First-principles data

Formula & Space group & Case & Functional & Remark & Result \\
\hline
Sc3Au2CuZn3 & P-62m & (10-10) surface, 12.2 Å film & r²SCAN & - & density of electronic states g(E) within roughly 0.2 eV on either side of the Fermi level 0.735 states/eV per atom \\
HfTaSe2Te2 & C2/m, No. 12 & 2D sheet, 2-layer & HSE06+D3(BJ) & doubtful & density of electronic states g(E) within roughly 0.2 eV on either side of the Fermi level 0.400 states/eV per atom \\
La3Ag2Zn(1 1 0) & P4/mmm, No. 123 & 7.9 Å thin film & GGA-PBEsol & - & density of electronic states g(E) within roughly 0.2 eV on either side of the Fermi level 1.159 states/eV per atom \\
Au3Ag2In(0 0 1) & P2/m, No. 10 & 6.4 Å thin film & optB88-vdW & doubtful: the k-mesh, or the interpolation on it, may be too coarse & density of electronic states g(E) within roughly 0.2 eV on either side of the Fermi level 0.379 states/eV per atom \\
HfGe(0 0 1) & Fm-3m, No. 225 & 16.1 Å thin film & r2SCAN+SOC & - & density of electronic states g(E) within roughly 0.2 eV on either side of the Fermi level 0.191 states/eV per atom \\
TiV2Ir(1 1 0) & F-43m, No. 216 & 6.4 Å thin film & r2SCAN+D3(BJ)-ATM+SOC & - & density of electronic states g(E) within roughly 0.2 eV on either side of the Fermi level 1.186 states/eV per atom \\
Sc3RhGaAl2Sn2 & Amm2 & (010) surface, 17.9 Å film & r2SCAN+rVV10 & - & density of electronic states g(E) within roughly 0.2 eV on either side of the Fermi level 0.367 states/eV per atom \\
Ag3SiTe4 & I-42m, No. 121 & - & HSE06 & - & density of electronic states g(E) within roughly 0.2 eV on either side of the Fermi level 0.618 states/eV per atom \\
TiTe4 & P4/mcc, No. 124 & - & GGA-PBEsol & - & density of electronic states g(E) within roughly 0.2 eV on either side of the Fermi level 0.264 states/eV per atom; G_Hill 22.76 GPa; E_VRH 56.47 GPa; stiffness matrix element C11 88.04 GPa; stiffness matrix element C12 15.81 GPa; stiffness matrix element C13 22.65 GPa \\
HfZrNb2N4 & P3m1 & - & r²SCAN & - & density of electronic states g(E) within roughly 0.2 eV on either side of the Fermi level 0.267 states/eV per atom \\
Ti3Co5Al2(1 1 0) & P4/mmm, No. 123 & 4.1 Å thin film & r2SCAN+rVV10 & doubtful & density of electronic states g(E) within roughly 0.2 eV on either side of the Fermi level 0.843 states/eV per atom; spin polarization near E_F -22.49 %; largest local magnetic moment (spin contribution) 1.221 Bohr magnetons \\
Sc3In2Se6 & C2/m & (010) surface, 5.8 Å film & LDA & - & density of electronic states g(E) within roughly 0.2 eV on either side of the Fermi level 0.733 states/eV per atom \\
V3W2Al & P4/mmm & - & r2SCAN+D3(BJ) & - & density of electronic states g(E) within roughly 0.2 eV on either side of the Fermi level 0.708 states/eV per atom \\
Mo3Al8 & C2/m & (100) surface, 13.5 Å film & r2SCAN+SOC & - & density of electronic states g(E) within roughly 0.2 eV on either side of the Fermi level 0.399 states/eV per atom \\
TaMo2B2(1 0 0) & P4/mbm, No. 127 & 12.1 Å thin film & r²SCAN & - & density of electronic states g(E) within roughly 0.2 eV on either side of the Fermi level 0.451 states/eV per atom \\
Ir3InAl2(1 1 0) & P4/mmm, No. 123 & 4.2 Å thin film & r²SCAN & - & density of electronic states g(E) within roughly 0.2 eV on either side of the Fermi level 0.740 states/eV per atom \\
Ni5Ge & C2/m & - & HISS & - & density of electronic states g(E) within roughly 0.2 eV on either side of the Fermi level 0.280 states/eV per atom; spin polarization near E_F -20.30 %; largest local magnetic moment (spin contribution) 0.917 Bohr magnetons \\
Nb8W & I4/mmm, No. 139 & - & r2SCAN+SOC & - & density of electronic states g(E) within roughly 0.2 eV on either side of the Fermi level 1.267 states/eV per atom \\
CaZn3Al(1 0 0) & I4mm, No. 107 & 8.3 Å thin film & LDA & - & density of electronic states g(E) within roughly 0.2 eV on either side of the Fermi level 0.502 states/eV per atom \\
RuPtNi2(1 1 0) & P4/mmm, No. 123 & 5.6 Å thin film & WC & doubtful & density of electronic states g(E) within roughly 0.2 eV on either side of the Fermi level 1.510 states/eV per atom \\
Pt3Sb2(1 1 0) & Ibam, No. 72 & 11.1 Å thin film & HSE03 & - & density of electronic states g(E) within roughly 0.2 eV on either side of the Fermi level 0.347 states/eV per atom \\
Ti2Mo5 & R-3m, No. 166 & - & HSE06 & - & density of electronic states g(E) within roughly 0.2 eV on either side of the Fermi level 0.638 states/eV per atom \\
Y6Ga2Al(10-10) & P-62m, No. 189 & 6.7 Å thin film & BEEF-vdW & - & density of electronic states g(E) within roughly 0.2 eV on either side of the Fermi level 1.475 states/eV per atom \\
Mg3Y3AuCu2 & P-62m & (10-10) surface, 12.8 Å film & rev-vdW-DF2 & - & density of electronic states g(E) within roughly 0.2 eV on either side of the Fermi level 0.896 states/eV per atom \\
Fe7Ni2 & - & film with its surfaces parallel to the (0001) planes, film thickness ~7 Å, {111}-oriented with respect to the parent cubic axes, Mn in place of the outermost Fe & PBEsol+SOC & - & density of electronic states g(E) within roughly 0.2 eV on either side of the Fermi level 1.365 states/eV per atom; largest local magnetic moment (spin contribution) 3.851 Bohr magnetons; maximum absolute site-resolved orbital moment m_orb 0.067 Bohr magnetons \\
LaCu2SnSb & - & film with its surfaces parallel to the (110) planes, ~9 Å thick ({100} of the parent tetragonal lattice), outermost Cu replaced by Zn & GGA-PBEsol & - & density of electronic states g(E) within roughly 0.2 eV on either side of the Fermi level 0.283 states/eV per atom \\
YPdBC(1 0 0) & P4/nmm, No. 129 & 9.3 Å thin film & HSE06 & - & density of electronic states g(E) within roughly 0.2 eV on either side of the Fermi level 0.170 states/eV per atom \\
La2PdGe2(0 1 0) & C2/m, No. 12 & 4.4 Å thin film & rev-vdW-DF2 & - & density of electronic states g(E) within roughly 0.2 eV on either side of the Fermi level 0.655 states/eV per atom \\
CrMn2C & Cmcm, No. 63 & - & r²SCAN & - & density of electronic states g(E) within roughly 0.2 eV on either side of the Fermi level 0.953 states/eV per atom; G_Hill 143.3 GPa; E_VRH 374.9 GPa; Poisson's ratio (Voigt–Reuss–Hill average) 0.308; polycrystalline longitudinal elastic wave velocity v_l 8.053 km s⁻¹; transverse sound velocity v_t of the polycrystalline aggregate 4.242 km s⁻¹ \\
CoPt3 & Pmmm & (110) surface, 4.4 Å film & vdW-DF & doubtful & density of electronic states g(E) within roughly 0.2 eV on either side of the Fermi level 1.500 states/eV per atom; spin polarization near E_F -40.62 % \\
LaPb(0 0 1) & I4_1/amd, No. 141 & 16.6 Å thin film & r²SCAN & - & density of electronic states g(E) within roughly 0.2 eV on either side of the Fermi level 0.717 states/eV per atom \\
Ba3Pb5(1 0 0) & Cmcm, No. 63 & 11.1 Å thin film & GGA-PBEsol & - & density of electronic states g(E) within roughly 0.2 eV on either side of the Fermi level 0.649 states/eV per atom \\